DFT results

Within DFT (r2SCAN), a two-dimensional (2D) nanosheet of SnSb₂Te₄ (under an in-plane biaxial strain of +0.75%) (remark: doubtful) is found to have a reciprocal of the direction-averaged inverse hole effective mass of 0.168 m₀.
Li₂Be₂SiS [P4mm, tetragonal] was studied in DFT (LDA), where its reciprocal of the direction-averaged inverse hole effective mass equals 0.564 m₀.